r2SCAN predicts that monoclinic V₂Au (space group C2/m, No. 12) has a lattice parameter a of 9.364 angstrom, a lattice parameter b of 3.171 angstrom, a unit-cell edge length c of 6.196 angstrom, a calculated density of 11.32 g/cm3, an average nearest-neighbor distance ⟨dNN⟩ of 2.552 angstrom and an interaxial angle β in the conventional cell of 107.6 °.